compound; space group; system; functional; remark; result
wurtzite Al₀.₆₇Sc₀.₃₃N(0001) capacitor with short-circuited Mo(110) electrodes; -; 8 cation planes thick, ordered alloy with zigzag chains of the rarer cation, bcc Mo strained to fit the film, single domain, with In in place of all the outermost cations at its top interface, polarized away from the top interface; PBEsol on r2SCAN+rVV10 geometries; "the same calculation in HSE06 missed its lab check; an interface reacted"; "electron injection barrier at the electrode from which the polarization points away 1.18 eV; φBn at the interface where P points from the film into the electrode 1.09 eV; hole Schottky barrier height with polarization pointing away from the interface 1.53 eV; p-type Schottky barrier with polarisation pointing towards the interface 1.62 eV"
diamond (carbon); -; substitutional Mn, charge +1, spin 1, about C3v symmetry, nucleus: C with 4 C at 1.53 to 1.55 Å, 3.91 Å from the atom with the most spin, mean of 12 alike; r2SCAN on HSE06 geometries; -; site spin magnetisation (Voronoi-cell integration) -0.002 electrons
pristine tantalum (110) substrate; -; "C atom (in C2H4; bonded to 3 H and C) of reacted GaEt3 (split into C2H5Ga (on Ta), C2H5 (on Ta), C2H4 (on Ta) and H (on Ta)), θ = 0.81 nm⁻²"; PBEsol ΔSCF on r2SCAN+rVV10 geometries; "its lab check passed, but had no case like this; other products may be lower"; C 1s BE (vs. EF, one-point calibration to experiment) 285.02 eV
Ge-Si bond oxidation in an aqueous medium with H₂O₂ as the oxidizing agent (SiGe represented by a GeF₃-SiH₃ cluster); -; microsolvated by 3 additional H2O, c(etchant) = 1 mol/L, oxidation in multiple steps; LC-ωPBE-D3(BJ)/SMD//B3LYP-D4; "this method missed its lab check; ωB97M-V's barriers for Ge and SiGe are far above those from measured etch rates"; "effective activation Gibbs energy at 25 °C (maximum rise above the lowest preceding minimum, reactants and off-path minima included) 84.4 kJ mol⁻¹; lg(k/s⁻¹) per bond from Eyring theory at 25 °C and c(etchant) = 1 mol/L -2.0"
N on O's site with added H near the interface of amorphous Al2O3 on amorphous InGaZnO4; -; 2.7 Å into the amorphous Al2O3 from interface 1; r2SCAN; "one site in one model; includes a wider rearrangement of the stack; not checked against measurements"; "E_bind of H (isolated-atom reference, positive = stable against loss of the atom), same charge +1 with and without the atom 3.75 eV; E_bind of H (isolated-atom reference, positive = stable against loss of the atom), same charge 0 with and without the atom 4.26 eV; binding energy with respect to atomic H (positive = exothermic binding) at EF = EC of amorphous InGaZnO₄ 3.30 eV"
purple plague; Fm-3m; unsupported nanowire of diameter 0.57 nm with its axis along [110], made, 6-atom Al₄Au₂ repeat unit; r2SCAN; "partly reconstructed from the ideal cut; magnetic here, unlike the bulk, perhaps spuriously"; "average bond length change upon relaxation from the ideal cut 1.6 %; maximum internuclear distance across the wire 4.1 Å"
single Ag adatom at a type-A step edge (square microfacet) of Ni(111); -; -; transition-state theory on RPBE; the same calculation in r2SCAN+rVV10 missed its lab check on barriers; "interlayer mass-transport rate per path, hopping mechanism, downward, at 25 °C 3.2e+06 s⁻¹; interlayer mass-transport rate per path, hopping mechanism, downward, at 100 °C 4.2e+07 s⁻¹; interlayer mass-transport rate per path, hopping mechanism, downward, at 250 °C 7.7e+08 s⁻¹; interlayer mass-transport rate per path, hopping mechanism, downward, at 400 °C 3.9e+09 s⁻¹"
non-crystalline In-Zn oxide of metal composition In:Zn = 1:1; -; "Zn atom (bonded to 4 O; 2.74 Å from the defect) at an O vacancy (charge +2; the missing O was bonded to 2 In and 2 Zn; nearest metals In at 2.4 Å, In at 2.7 Å, Zn at 2.7 Å, Zn at 2.7 Å and Zn at 2.7 Å)"; LAK on r2SCAN geometries; "such values missed their lab check; a learned potential made the glass"; ⁶⁷Zn quadrupole coupling C_Q (eQV_zz/h) 25.1 MHz
gaseous TiMe3; -; name: trimethyltitanium; G0W0@ωB97X-D3(BJ)//ωB97X-D3(BJ); not checked against measurements; binding energy of occupied level 7, counted from the highest, with levels of like energy grouped 21.3 eV
(001) face of silicon (2×1 structure, rest of the surface covered with H); -; "band of the wag of NH2 bonded to Ge (mixed with the Ge-N stretch of NH2 bonded to Ge; one mode per cell) at the reacting site after the step NH3(g) → NH2* + H* (at the two atoms of one dimer (bare Ge and bare Ge)), supercell cross-section 2.4 nm²"; PBEsol; "not checked against measurements; the product may have lower forms"; IR intensity per cell with the field normal to the surface 51 km/mol
amorphous In-Zn oxide (In:Zn = 1:2); -; "O atom (neighbours Zn at 1.93 Å (which has 4 O), Zn at 2.01 Å (5 O), Zn at 2.10 Å (4 O), In at 2.14 Å (5 O); 2.03 Å from the defect) at an O vacancy (charge +2; the missing O was bonded to 2 In and 2 Zn; nearest metals In at 2.4 Å, In at 2.4 Å, Zn at 2.5 Å, Zn at 2.5 Å and Zn at 2.8 Å)"; HSE06 on r2SCAN geometries; "such values missed their lab check; a learned potential made the glass; includes a lasting rearrangement of the glass"; "¹⁷O QCC (C_Q) 3.41 MHz; electric-field-gradient (EFG) asymmetry η 0.86"
amorphous Co65Ta35; -; melt-quenched, begun with parallel moments; LDA on PBEsol geometries; "from only two cells; a learned potential made the glass"; "average size of the atomic magnetic moments 0.02 μ_B; maximum absolute atomic magnetic moment 0.49 μ_B"
interstitial H in amorphous In-Si-Zn oxide (In:Si:Zn = 3:1:2); -; 145-atom sample no. 3, Fermi level at the conduction band minimum, against ½H2; HSE06; "a learned potential made the glass; the activation energy is too high, to judge by measurements on In-Ga-Zn oxides"; ΔEf(min) + ΔEm(long-range) for charge state +1 0.18 eV
(CH₃)₂NNH₂ on Co(0001); -; -; optB88-vdW//rev-vdW-DF2; the same calculation in rev-vdW-DF2 missed its lab check; "ΔE_ads (negative for stable adsorption) -1.35 eV; formation energy w.r.t. CH₄(g) + NH₃(g) + H₂(g) 2.03 eV"
alpha-quartz silica; P3₂21; Sn_Si-Hf_Si associate, charge -1, spin 1/2, about C1 symmetry, nucleus: Sn with 4 O at 1.99 to 2.06 Å, part of the defect and with the most spin; r2SCAN on HSE06 geometries; "a lower, rearranged state exists; the isotropic part lacks core polarization"; "isotropic component of the tin-119 hyperfine tensor -15009 MHz; ¹¹⁹Sn dipolar hyperfine coupling T (A∥ = a_iso + 2T) -216 MHz"
gas-phase ligand exchange AlH(CH3)2 + Si(CH3)3(N(CH3)2) → Al(N(CH3)2)(CH3)2 + SiH(CH3)3; -; -; ωB97X-D3(BJ); -; "activation entropy ΔS‡ at 298 K and 1 bar for the singlet pathway from isolated reactants -217.1 J/(mol K); ZPE contribution to ΔH‡ relative to the separated reactants on the singlet surface 14.8 kJ mol⁻¹"
O interstitial near the amorphous Al₂O₃/amorphous In₃GaZn₂O₈ interface; -; 0.3 Å deep in a-Al₂O₃ from interface 1, 3 Al bonded in charge state 0, 3 Al + 1 In bonded in charge state -2; TASK; "one site in one model; the defect moves or rebonds away from this site; its depth differs with its charge; the same calculation in HSE06 missed its lab check"; spacing of the (q/q−1) and (q+1/q) charge transition levels, U_eff = ε(q/q−1) − ε(q+1/q), at q = -1 -0.37 eV
o-hafnium oxide; Pca2₁; Y_Hf-Ta_Hf associate, charge -1, spin 1/2, about C1 symmetry, nucleus: Hf with 7 O at 2.03 to 2.24 Å, 3.39 Å from the atom with the most spin; HSE06; the electron may be partly the host's own; "site spin magnetisation (Voronoi-cell integration) 0.006 electrons; d-orbital spin population in the atom's PAW sphere 0.006 electrons"
Si2CN4; Aea2; Cu on C's site; DD-RSH-CAM; this method missed its lab check; most positive stable charge 1 e
bare monoclinic ZrO2(-111); -; ordered monolayer of the alcohol C10H5F17O (R-OH → RO* + H*, R = 1H,1H,2H,2H-perfluorodecyl, H* on a surface anion), 3.38 molecules per nm², 3 per cell; r2SCAN+rVV10 on rev-vdW-DF2 geometries; "this kind of calculation missed its lab check; such changes were mostly too negative; protons moved, so the layer isn't quite the equation's product"; WF shift vs. uncoated substrate (flat-band vacuum-level step) 0.06 eV
a free-standing (100) film of 6 cation layers cut from cubic (fluorite, Fm-3m) CeO2; -; in-plane lattice relaxed, with areas as cut, bare; r2SCAN+rVV10; not checked against measurements; "average bond length d_avg of surface O coordinated to 2 metal atoms 2.14 Å; average Bader charge of 2-fold coordinated surface O -1.11 e; average bond length d_avg of surface O coordinated to 4 metal atoms 2.36 Å; average Bader charge of 4-fold coordinated surface O -1.23 e"
β-Si3N4(0001) with 6.0 NH2 and 6.0 NH per nm²; -; reaction N-H* + SiMe2Cl2 → N-SiMe2Cl* + HCl (first ligand exchange), 1.50 nm² cell; HSE06-D3(BJ)//r2SCAN+rVV10 with a ωB97M-V cluster correction; "not checked against measurements; other bonds change too"; "energy of reaction ΔEr (reactants and products both separated) -0.10 eV; E(adsorbed products before desorption) − E(separated reactants) -1.09 eV; energy of desorption of the volatile reaction product 0.99 eV"
aqueous conversion of [Ti(C6H6O7)(OH)(H2O)2]⁺ (distorted octahedral, singlet, ligand bound by 1 alcohol O and 2 carboxyl O, protonated at carboxyl O ×2) to [TiO(C6H7O7)(H2O)2]⁺ (octahedral, singlet, ligand bound by 1 alcohol OH and 2 carboxyl O, protonated at carboxyl O ×2 and coordinated alcohol O); -; "balanced by liquid water; ligand, in any protonation state: citrate"; PBE0-D3(BJ)/SMD//B3LYP-D4 with no outer waters; not checked against measurements; standard Gibbs energy difference (products − reactants) at 25 °C 16.9 kJ mol⁻¹
bare β-Ga2O3(010); -; ordered monolayer of the phosphonic acid C4H11O3P (R-PO(OH)2 → RPO3H* + H*, R = butyl, H* on a surface anion), 4.37 molecules per nm², 3 per cell; rev-vdW-DF2; "this kind of calculation missed its lab check; such tilts were far too large; protons moved, so the layer isn't quite the equation's product"; average cant angle of the tails, measured from the surface normal 37.7 deg
reaction HCOOH* → HCO* + OH* on Ir(211) precovered with 1.6 (MeCp) per nm²; -; cell cross-section 1.82 nm^2; harmonic transition-state theory on r2SCAN+rVV10//rev-vdW-DF2; "the same calculation in rev-vdW-DF2 missed its lab check on clean surfaces' barriers; any barrier to entering the layer is left out"; log10 of the unblocked reaction probability per gas-surface encounter at 300 °C (no blocking by the layer) 0.0
gallium nitride; -; Gaᵢ-Cd_Ga associate, ground-state configuration in each charge state; HSE06; not checked against measurements; "hydrostatic strain-induced shift in formation energy for charge state q = 0 at ΔV/V = -1.5% 485 meV; hydrostatic strain-induced shift in formation energy for charge state q = 0 at ΔV/V = +1.5% -471 meV; ΔE_form (-2% biaxial strain, (001) plane, q = 0) 498 meV; ΔE_form (+2% biaxial strain, (001) plane, q = 0) -577 meV; E_form(ε = -1%) − E_form(ε = 0), uniaxial σ ∥ [100], q = 0, lowest-energy orientation 72 meV; E_form(ε = +1%) − E_form(ε = 0), uniaxial σ ∥ [100], q = 0, lowest-energy orientation -130 meV"
low-density non-crystalline InGaZnO₄ (mass density 5.24 g/cm³); -; "In atom (with a share of the trapped electrons; neighbours O at 2.12, 2.12, 2.16 and 2.50 Å; nearest metal Zn at 2.69 Å; 1.7 Å from the defect) at an O vacancy with one H 2.5 Å away (charge -1; as H on metal; the missing O was bonded to 2 In and 2 Zn; the metals nearest to the vacant site are In at 1.7 Å, Zn at 1.8 Å, In at 2.1 Å, Zn at 2.3 Å and Ga at 3.4 Å)"; r2SCAN ΔSCF; "not checked against measurements; a learned potential made the glass; it may ionize in a larger cell; metals trap two of the electrons, and in HSE06 such forms are almost never as stable as charge +1; without the cell's charged background, about 0.2 eV higher per unit of positive charge"; core-electron binding energy shift ΔCEBE of In 3d from the In mean in the defect-free film -0.75 eV
one S atom on free-standing graphene with a single C vacancy whose 3 rim atoms are replaced by N; -; permeation TS; r2SCAN+rVV10; bonds of the sheet break open; "distance along the surface normal from the sheet mid-plane 0.72 Å; S Bader charge 1.17 e; site-projected magnetic moment of S inside its PAW sphere 0.02 μ_B; closest S···N contact distance between guest and sheet 1.68 Å; closest S···C contact distance between guest and sheet 1.87 Å; maximum atomic displacement in the sheet 0.69 Å"
NiCp(NO) adsorbed on Si-terminated NiSi2(111) precovered with 15.6 Si per nm²; -; cell cross-section 1.15 nm^2; r2SCAN+rVV10//rev-vdW-DF2; "the same calculation in rev-vdW-DF2 missed its lab check on clean surfaces; the surface itself rearranges"; "ΔE_ads (negative for stable adsorption) -1.58 eV; adsorption energy difference from the bare surface (positive if weaker) 0.26 eV"
ruthenium; Fm-3m; compression ∥ [111], all other σij = 0; PBEsol; "not checked against measurements; in r2SCAN an instability sets in before the peak"; "ideal compressive strength σc (first local maximum in true stress) 100.9 GPa; nominal compressive strain at the stress maximum 14.6 %"
polar orthorhombic ZrO₂ (space group Pca2_1) with 12.5% of the cations replaced by La and 6.25% by Mo; -; zero stress, single Zr₂₆La₄Mo₂O₆₄ SQS, homogeneous polarization switching via Pbcm, O ions crossing the cation planes; HSE06 on r2SCAN+rVV10 geometries; -; calculated Eg (at the transition state) 2.69 eV
hexagonal InN (P63mc) in which S substitutes for 2.78% of the N (dopant concentration 8.9×10²⁰ cm⁻³); -; non-SOC calculation, ordered array of neutral impurities, host at its undoped r2SCAN lattice constants; TASK on r2SCAN geometries; not checked against measurements; calculated undoped host band gap 0.585 eV